First-principles data

PET-OMAD-S (machine-learned potential) gives CuBS2 (I-42d) (-1.2% biaxial strain in the (001) plane) an energy relative to the unstrained cell of 2.359 meV/atom and a mean in-plane stress, positive in tension of -2.375 GPa. PBEsol+SOC gives CdHgSeTe (No. 25) (ε_biax = -3% in the (001) plane) an energy relative to the unstrained cell of 7.863 meV/atom and a mean in-plane stress, positive in tension of -1.325 GPa. DFT (PBE) gives an atomically thin sheet of AlBrCuP (-1% equibiaxial in-plane strain) an energy relative to the unstrained cell of 1.530 meV/atom and a mean in-plane stress, positive in tension of -0.665 N/m. DFT (PBEsol) gives BaO6SrZr2 (No. 123) (under uniaxial strain of +0.8% in the [100] direction) an energy relative to the unstrained cell of 0.805 meV/atom and a uniaxial stress, positive in tension of 2.299 GPa. PBE+D3(BJ) predicts that rock-salt AgCl (ε_biax = +1.6% in the (111) plane) has an energy relative to the unstrained cell of 0.673 meV/atom and a mean in-plane stress, positive in tension of 0.311 GPa. DFT (PBE) predicts that hexagonal BaTiS3 (P63/mmc) (+1% uniaxial strain along [1-100], other dimensions held) has an energy relative to the unstrained cell of 0.422 meV/atom and a uniaxial stress, positive in tension of 0.749 GPa. rigid-ion Morse (force field) predicts that Ni4O5Zn (No. 71) (ε_biax = +3% in the (001) plane) has an energy relative to the unstrained cell of 18.68 meV/atom and a mean in-plane stress, positive in tension of 10.42 GPa. EAM (force field) gives WMo2 (P-3m1) (+2.4% uniaxial strain along [0001], other dimensions held) an energy relative to the unstrained cell of 12.53 meV/atom and a uniaxial stress, positive in tension of 10.32 GPa.